{"compound": "gaseous SiCl(NH2)3", "system": "name: triaminochlorosilane", "method": "ωB97X-D3(BJ)", "zero-point vibrational energy (ZPVE) [eV]": 2.230}
{"compound": "free-standing α-Al2O3(11-20) slab (corundum, R-3c) with 6 cation layers", "system": "NH3 adsorbed on both surfaces at 1 per 36 Å² each, indexed to lattice parameters 4.8, 4.8 and 13.0 Å", "method": "r²SCAN+rVV10", "remark": "not checked against measurements", "ECoN in cation layer 1 from the surface (mean of both sides)": 4.8, "ECoN in cation layer 2 from the surface (mean of both sides)": 5.8, "ECoN in cation layer 3 from the surface (mean of both sides)": 5.8}
{"compound": "adsorbate-free Mo (110) facet", "system": "N atom (in NH; bonded to H, and to 3 Mo of the surface) of the adsorbed product of the step NH2* → NH* + H* (earlier: NH2 is adsorbed alone), adsorbate coverage of 0.89 per nm²", "method": "r²SCAN+rVV10", "remark": "the product may have lower forms", "N–H bond length [angstrom]": 1.02, "shortest N–Mo bond length to the surface [angstrom]": 2.08, "largest N(adsorbate)–Mo(surface) bond distance [angstrom]": 2.11, "Δz above the uppermost heavy atom of the adsorbate-free surface [angstrom]": 1.3}
{"compound": "the reaction CH3CHC* → CH2CHC* + H* on Si-terminated NiSi2(111)", "method": "harmonic transition-state theory on RPBE//rev-vdW-DF2", "log10 of the forward rate constant in s⁻¹ at 200 °C": 3.2, "log10 of the forward rate constant in s⁻¹ at 300 °C": 5.0, "log10 of the forward rate constant in s⁻¹ at 400 °C": 6.2, "lg(k_rev/s⁻¹) at 300 °C, site-normalised, unit coverages": 5.2}
{"compound": "amorphous In-Zn oxide (In:Zn = 1:3)", "system": "O atom (bonded to 1 In and 3 Zn; to 4 Zn without the defect; 3.71 Å from the defect) at an O vacancy holding one H (charge -1; as H on metal; the missing O was bonded to 1 In and 3 Zn; nearest metals Zn at 1.5 Å, Zn at 1.8 Å, In at 2.0 Å, Zn at 2.5 Å and Zn at 3.1 Å)", "method": "r2SCAN meta-GGA", "remark": "such values missed their lab check; a learned potential made the glass; it may ionize in a larger cell; metals trap two of the electrons, and in HSE06 such forms are almost never as stable as charge +1", "¹⁷O quadrupolar coupling constant C_Q [MHz]": 3.33, "η (EFG)": 0.31}
{"compound": "bixbyite In2O3", "space_group": "Ia-3", "system": "S on O's site, charge +3, spin 1/2, about C1 symmetry, nucleus: In with 6 O at 2.11 to 2.22 Å, 4.84 Å from the atom with the most spin", "method": "PBEsol on HSE06 geometries", "remark": "this charge is never the stable one", "indium-115 quadrupole coupling constant eQV_zz/h [MHz]": -101, "Voronoi spin population of the atom [electrons]": 0.003}
{"compound": "gaseous TeO(OH)", "system": "name: hydroxooxotellurium", "method": "ωB97M-V//ωB97X-D3(BJ)", "Te(5p) character of the hole left by vertical ionisation [%]": 61, "O(2p) character of the hole left by vertical ionisation [%]": 37, "RMS radius of the orbital vacated by vertical ionization [angstrom]": 1.7}
{"compound": "slab model of the orthorhombic Pca21 Hf0.5Zr0.5O2 (111) surface (free-standing, 5 cation layers)", "system": "P ∥ c, alt. Hf/Zr planes, Cl⁻ ads. on (+) face, H⁺ ads. on (−) face, 1 each per 45 Å²", "method": "r²SCAN+rVV10", "remark": "not checked against measurements", "surface stress f along the 7.14 Å cell axis (f > 0 for tension) [N/m]": 4.79, "tension-positive surface stress at right angles to the cell's 7.14 Å side [N/m]": 2.70, "magnitude of the surface stress f_xy (x along the 7.14 Å cell edge) [N/m]": 0.03}
{"compound": "amorphous In-Ga-Zn-O (In:Ga:Zn = 1:1:2)", "system": "Zn atom (neighbours O at 1.88, 1.88 and 2.01 Å; nearest metal Zn at 2.91 Å; 1.94 Å from the defect) at an O vacancy (charge +2; the missing O was bonded to 1 Ga and 2 Zn; nearest metals Zn at 1.9 Å, Zn at 2.1 Å, Ga at 2.6 Å, Ga at 3.1 Å and Zn at 3.2 Å)", "method": "r2SCAN meta-GGA", "remark": "such values missed their lab check; a learned potential made the glass", "nuclear quadrupole coupling constant C_Q of ⁶⁷Zn [MHz]": 45.3, "η (EFG)": 0.69}
{"compound": "wurtzite ZnO", "space_group": "P63mc, No. 186", "system": "C on the O site (CO), charge +1, spin 3/2, about C3v symmetry, nucleus: Zn with 3 O at 1.93 Å and 1 C at 2.17 Å, 2.17 Å from the atom with the most spin", "method": "HSE06 hybrid DFT", "remark": "this charge is never the stable one", "eQV_zz/h (⁶⁷Zn) [MHz]": 36.0, "quadrupole asymmetry parameter": 0.00, "Voronoi spin population of the atom [electrons]": 0.103, "PAW-sphere s spin population of the atom [electrons]": -0.001, "p-orbital spin population in the atom's PAW sphere [electrons]": 0.034, "atomic d spin population ρ_d (PAW sphere) [electrons]": 0.049}
{"compound": "F on O's site in amorphous In-Ga oxide (In:Ga = 1:1)", "system": "at an O site originally bonded to Ga at 1.83 Å, In at 2.11 Å, In at 2.16 Å", "method": "HSE06 (relaxed in HSE06)", "remark": "a learned potential made the glass; not checked against measurements; one site in one model", "energy change on filling the oxygen vacancy from ½F2 (charge 0 before and +1 after, Fermi level at the conduction band edge, negative if favourable) [eV]": -4.41, "energy change on filling the oxygen vacancy from ½F2 (charge +2 before and +1 after, Fermi level at the conduction band edge, negative if favourable) [eV]": -5.28}
{"compound": "gas-phase dissociative ionization e⁻ + BMe2(O2CH) → BMe(O2CH)⁺ + CH3 + 2 e⁻", "method": "ωB97M-V//ωB97X-D3(BJ)", "remark": "not checked against measurements", "thermochemical threshold at 0 K [eV]": 10.52}
{"compound": "PH3 adsorbed on bare W(110)", "system": "coverage 0.88 per nm², reacted: split into PH (on W) and 2 × H (on W), 2 P-H bonds opened", "method": "r²SCAN+rVV10", "remark": "this method missed its lab check; other products may be lower", "adsorption energy with surface reaction, referenced to the gas-phase molecule (exothermic negative) [eV]": -4.47}
{"compound": "fluorinated monoclinic HfO2(-111) at a coverage of 18.3 F nm⁻²", "system": "one impact of a neutral 25 eV Ar atom, incident along the normal, aimed at a point 0.1 Å from the middle of the widest gap between the top atoms, on a line that passes 1.73 Å from F 1.0 Å above the top and 1.85 Å from F 0.3 Å above the top, slab at 0 K, depths below the host's highest atom, negative above it", "method": "r²SCAN molecular dynamics", "remark": "one trajectory, not a mean", "kinetic energy of the substrate at t = 39 fs [eV]": 8.63, "kinetic energy of the substrate at t = 48.8 fs [eV]": 9.60, "kinetic energy of the substrate at t = 59.2 fs [eV]": 9.15, "kinetic energy of the substrate at t = 69.4 fs [eV]": 6.71, "kinetic energy of the substrate at t = 79.7 fs [eV]": 7.09, "kinetic energy of the substrate at t = 90 fs [eV]": 7.37}
{"compound": "gas-phase dissociative electron attachment e⁻ + GeMe2F → GeMeF⁻ + CH3", "method": "r²SCAN-D4//ωB97X-D3(BJ)", "remark": "not checked against measurements", "thermochemical threshold at 0 K [eV]": 0.87}
{"compound": "the reactant complex of the gas-phase ligand exchange ScCl3 + Zn(C2H5)2 → Sc(C2H5)Cl2 + Zn(C2H5)Cl", "system": "singlet", "method": "r²SCAN-D4//ωB97X-D3(BJ)", "remark": "not checked against measurements", "ΔH_298 with respect to the isolated reactants [kJ mol⁻¹]": -122.7}
{"compound": "diamond (C)", "system": "substitutional Pt (PtC)", "method": "HSE06 hybrid DFT", "remark": "spin-orbit coupling matters here, and is left out; less sure for a partly filled d or f shell; the host's gap may be too narrow", "(+2/+1) level relative to the valence band maximum [eV]": 1.22, "(+2/+1) level's depth below the conduction band minimum [eV]": 4.08, "(+1/0) level relative to the valence band maximum [eV]": 2.44, "(+1/0) level's depth below the conduction band minimum [eV]": 2.86}
{"compound": "Cu", "space_group": "Fm-3m, No. 225", "system": "suspended (111)-oriented film, 0.62 nm in thickness,, thickness: 3 atomic layers, top-side adsorbate: ordered F at 9 atoms/nm², temperature: 300 K, transport direction: [10-1], partitioning: atomic-sphere projection", "method": "r2SCAN meta-GGA", "fraction of the ballistic conductance carried by the adsorbed F atoms [%]": 4.1, "relative contribution of atomic layer 1 from the top to the ballistic conductance [%]": 30.2, "relative contribution of atomic layer 2 from the top to the ballistic conductance [%]": 32.2, "relative contribution of atomic layer 3 from the top to the ballistic conductance [%]": 33.5}
{"compound": "gaseous Zn(OAc)", "system": "name: (acetato)zinc", "method": "ωB97M-V without VV10//ωB97X-D3(BJ)", "remark": "not checked against measurements", "average static electronic dipole polarizability [Å³]": 9.39}
{"compound": "AlHCl2(a) → AlHCl(a) + Cl(a) on IrAl(110)-Al/Ir", "method": "harmonic transition-state theory on optB88-vdW//rev-vdW-DF2", "remark": "the same calculation in rev-vdW-DF2 missed its lab check on barriers", "log10 of the reaction probability per gas-surface collision at 300 °C": 0.0}
{"compound": "CH3C(C)(CH3)NH2* fragmentation step giving CH3C(C)CH3* + NH2* on an Ru(0001) slab", "method": "optB88-vdW//rev-vdW-DF2", "remark": "the same calculation in rev-vdW-DF2 missed its lab check", "energy barrier for the surface reaction from the adsorbed initial state [eV]": 0.95}
{"compound": "zinc-blende GaP", "system": "Ga interstitial (Ga_i), charge +2, spin 1/2, about Td symmetry, nucleus: Ga with 4 P at 2.33 to 2.47 Å and 1 Ga at 2.87 Å, 2.87 Å from the atom with the most spin, mean of 6 alike", "method": "HSE06 hybrid DFT", "remark": "the isotropic part lacks core polarization", "⁶⁹Ga isotropic hyperfine coupling [MHz]": 130, "b(⁶⁹Ga) (axial hf term, A∥ = a + 2b) [MHz]": 3.42}
{"compound": "oxygen vacancy with incorporated nitrogen near the interface between amorphous HfO2 and the amorphous In3GaZn2O8 beneath it", "system": "0.1 Å into the a-HfO2 from interface 1", "method": "HSE06 hybrid DFT", "remark": "one site in one model", "net spin moment of the cell at charge +3 [μB]": 0.00, "shortest bond length of the N atom, to O, charge state +3 [angstrom]": 1.406, "IAO charge of the N atom, charge state +3 [e]": -0.15}
{"compound": "H interstitial in an amorphous Ga-Zn mixed oxide (Ga:Zn = 1:2 by moles of metal)", "method": "HISS", "remark": "a learned potential made the glass; not checked against measurements; in r2SCAN it would probably ionise first at some sites", "standard deviation of the easiest single hop's barrier height over sites, for H hopping from metal to metal in charge state -1 [eV]": 0.36}